* InGaAs₂ (No. 166), Si incorporated on the Ga sublattice, site fraction 1/7: r2SCAN density of states within about 0.4 eV of the Fermi level 0.453 states/eV per atom
* HfTiN₂ (No. 166), C incorporated on the N sublattice, site fraction 1/14: OFR2 density of states within about 0.4 eV of the Fermi level 0.381 states/eV per atom